Computed values

Crystal, Space group, System, Theory, Remark, Result
TiB2, P6/mmm, Be on B's site, RPBE on r²SCAN geometries, not checked against measurements; may not be converged with the cell's size, solution energy (against bulk Be and bulk B) 1.25 eV
Ti5Si3, P63/mcm, "B trapped at a vacancy of Si, B next to 9 Ti, including the vacancy's formation, B taken from B2H6 with release of H2, removed Si referred to the pure element", RPBE on rescaled r²SCAN geometries, not checked against measurements, solution energy (without zero-point energy) 1.35 eV; solution energy (with zero-point energy from r2SCAN) 0.99 eV
Ti₂AlN, P6₃/mmc, Beᵢ, PBEsol on r²SCAN geometries, not checked against measurements, solution energy (against bulk Be) 1.17 eV
Ni₂Al₃, P-3m1, Bi(Ni), optB86b-vdW on r²SCAN geometries, not checked against measurements, solution energy (against bulk Bi and bulk Ni) 4.58 eV
Ti₂AlC, P6₃/mmc, Wᵢ, PBEsol on r²SCAN geometries, "not checked against measurements; a lower, disordered structure isn't counted; it pushes an atom of Ti off its site", solution energy (against bulk W) 2.58 eV
ZrN, Fm-3m, Rh(Zr), optB86b-vdW on r²SCAN geometries, not checked against measurements, solution energy (against bulk Rh and bulk Zr) 4.64 eV
Al₃O₃N in non-crystalline form, -, "one triplet O2 molecule, lowest-energy site in one cell, centered 2.43 Å from the nearest atom of the pristine glass, shortest O–O contact 2.54 Å", r²SCAN on r²SCAN+rVV10 geometries, not checked against measurements; a learned potential made the glass; bonds of the glass change; the search can miss sites where the gas takes an electron or reacts, "solution energy (from the free gas, negative if bound) 1.02 eV"
NbAl3, I4/mmm, Y on Nb's site, PBEsol on r²SCAN geometries, not checked against measurements, solution energy (against bulk Y and bulk Nb) 1.12 eV
TiSi, Pnma, La(Si), PBEsol on r²SCAN geometries, not checked against measurements, solution energy (against bulk La and bulk Si) 4.94 eV
HfC, Fm-3m, "Ge(Hf), rich limits from the elemental reference phases or the onset of spontaneous vacancy formation, neglecting secondary compound phases", RPBE on r²SCAN geometries, not checked against measurements, "solution energy (Hf-rich, Ge from bulk Ge) 5.61 eV; solution energy (C-rich, Ge from bulk Ge) 4.49 eV"
RuAl, Pm-3m, "Ga(Al), rich limits from the elemental reference phases or the onset of spontaneous vacancy formation, neglecting secondary compound phases", PBEsol on r²SCAN geometries, not checked against measurements, "solution energy (Ru-rich, Ga from bulk Ga) -0.65 eV; solution energy (Al-rich, Ga from bulk Ga) 0.60 eV"
Mo3Al, Pm-3n, Zr on Al's site, PBEsol on r²SCAN geometries, not checked against measurements, solution energy (against bulk Zr and bulk Al) 1.97 eV
interstitial In in a-SiOₓ with stoichiometry parameter x = 1.75, -, "charge +1, Fermi level at the gap centre, ⟨lowest-energy site⟩ averaged over the simulation cells", r²SCAN+rVV10 on r²SCAN geometries, not checked against measurements; the glass is a bond-switching model, solution energy (against bulk In) 1.03 eV; solution energy (against a free In atom) -1.62 eV
Nb₄N₃, I4/mmm, "K(Nb), energetically preferred site among the inequivalent ones", optB86b-vdW on r²SCAN geometries, not checked against measurements, solution energy (against bulk K and bulk Nb) 4.09 eV
SnO₂ in non-crystalline form, -, "one H2O molecule, lowest-energy interstitial site of one cell, centre 1.91 Å from the nearest pristine host atom, shortest contact with the host H···O 1.34 Å", r²SCAN on r²SCAN+rVV10 geometries, "not checked against measurements; a learned potential made the glass; for the intact gas, which may also react with the glass", "solution energy (from the free gas, negative if bound) -0.58 eV"
Cu, Fm-3m, "interstitial Br, most stable site, Br taken from Br2 gas", r²SCAN+rVV10 on rescaled r²SCAN geometries, "not checked against measurements; the small cell strains the interstitial, raising its energy", solution energy (without zero-point energy) 5.59 eV; solution energy (with zero-point energy from r2SCAN) 5.62 eV